DFT results

We ran r2SCAN+rVV10 on hexagonal PtCa6P2 [#189] and found that its absorption cross section per unit volume of a small sphere in water from 400 to 700 nm is 15 μm²/μm³ and its absorption cross section per unit volume of a small sphere in water from 700 to 1350 nm is 6.6 μm²/μm³.
When tetragonal Ir4RhNb5 [#123] is calculated with r²SCAN, the absorption cross section per unit volume of a small sphere in water from 400 to 700 nm is 8.3 μm²/μm³ and the absorption cross section per unit volume of a small sphere in water from 700 to 1350 nm is 6.3 μm²/μm³.
We ran r²SCAN on orthorhombic AlZr5 [#65] and found that its absorption cross section per unit volume of a small sphere in water from 400 to 700 nm is 14 μm²/μm³ and its absorption cross section per unit volume of a small sphere in water from 700 to 1350 nm is 3.8 μm²/μm³.
When RuZn3 [I4/mmm] is calculated with r²SCAN, the absorption cross section per unit volume of a small sphere in water from 400 to 700 nm is 13 μm²/μm³ and the absorption cross section per unit volume of a small sphere in water from 700 to 1350 nm is 5.2 μm²/μm³.
We ran r²SCAN on tetragonal AgCoTi2 [#123] and found that its absorption cross section per unit volume of a small sphere in water from 400 to 700 nm is 14 μm²/μm³ and its absorption cross section per unit volume of a small sphere in water from 700 to 1350 nm is 6.3 μm²/μm³.
We ran r²SCAN on tetragonal Ga2Cu2Ni2TiHf [#115] and found that its absorption cross section per unit volume of a small sphere in water from 400 to 700 nm is 12 μm²/μm³ and its absorption cross section per unit volume of a small sphere in water from 700 to 1350 nm is 5.5 μm²/μm³.
We ran r²SCAN on tetragonal Co2ZrMg [#123] and found that its absorption cross section per unit volume of a small sphere in water from 400 to 700 nm is 13 μm²/μm³ and its absorption cross section per unit volume of a small sphere in water from 700 to 1350 nm is 3.5 μm²/μm³.
We ran r²SCAN on orthorhombic Sn4Co [#43] and found that its absorption cross section per unit volume of a small sphere in water from 400 to 700 nm is 9.1 μm²/μm³ and its absorption cross section per unit volume of a small sphere in water from 700 to 1350 nm is 3.4 μm²/μm³.
We ran r²SCAN on orthorhombic AlGaCuNb [#47] and found that its absorption cross section per unit volume of a small sphere in water from 400 to 700 nm is 11 μm²/μm³ and its absorption cross section per unit volume of a small sphere in water from 700 to 1350 nm is 7.4 μm²/μm³.
When Sc2MgPt2 [Immm] is calculated with r²SCAN, the absorption cross section per unit volume of a small sphere in water from 400 to 700 nm is 20 μm²/μm³ and the absorption cross section per unit volume of a small sphere in water from 700 to 1350 nm is 6.1 μm²/μm³.
We ran r²SCAN on Tb2Ru3Si5 [Ibam] and found that its absorption cross section per unit volume of a small sphere in water from 400 to 700 nm is 12 μm²/μm³ and its absorption cross section per unit volume of a small sphere in water from 700 to 1350 nm is 4.9 μm²/μm³.
We ran r²SCAN on monoclinic Cu3LaSi2 [#12] and found that its absorption cross section per unit volume of a small sphere in water from 400 to 700 nm is 16 μm²/μm³ and its absorption cross section per unit volume of a small sphere in water from 700 to 1350 nm is 6.2 μm²/μm³.